orthorhombic HgBeSe2 (Pna2_1, #33), Se on the Hg site by r2SCAN with HSE06 band edges => zero-phonon energy for hole capture at a centre of charge -2 1.22 eV, reorganisation energy λ for hole capture by a centre of charge -2 0.48 eV, luminescence band maximum for radiative capture of a hole by the defect with charge -2 0.74 eV, emission linewidth at room temperature for hole capture by the -2 charge state 0.38 eV
triclinic Ca4P6O19 (P-1, #2), N dopant on an O site, site 2i at 0.39 0.73 0.72 by r2SCAN with HSE06 band edges => zero-phonon line for electron capture in charge state 0 5.53 eV, lattice reorganization energy λ (e⁻ capture, initial q = 0) 1.51 eV, mean phonon energy ħω for electron capture at q = 0 88 meV, lower-bound Huang-Rhys factor for capture of an electron by the defect with charge 0 17.1, classical barrier for nonradiative electron capture in the 0 charge state 2.69 eV, PL peak position for radiative electron capture by the 0 charge state 4.02 eV
CdI2-type NiO2, Gd dopant on a Ni site by r2SCAN+rVV10 with HSE06 band edges => zero-phonon energy for hole capture at a centre of charge -1 1.66 eV, reorganisation energy λ for hole capture by a centre of charge -1 0.14 eV, avg. phonon energy (h⁺ capture at q = -1) 25 meV, lower bound on the HR factor for hole capture at charge -1 5.6, ΔE_b (classical, nonradiative hole capture, q = -1) 4.20 eV, luminescence band maximum for radiative capture of a hole by the defect with charge -1 1.52 eV
monoclinic ZrO2 (P2_1/c, #14), Cr interstitial by r2SCAN with HSE06 band edges (remark: further charges may be stable) => zero-phonon line for electron capture in charge state +3 2.84 eV, lattice reorganization energy λ (e⁻ capture, initial q = +3) 1.35 eV, mean phonon energy ħω for electron capture at q = +3 51 meV, lower-bound Huang-Rhys factor for capture of an electron by the defect with charge +3 26.2, classical barrier for nonradiative electron capture in the +3 charge state 0.41 eV, PL peak position for radiative electron capture by the +3 charge state 1.49 eV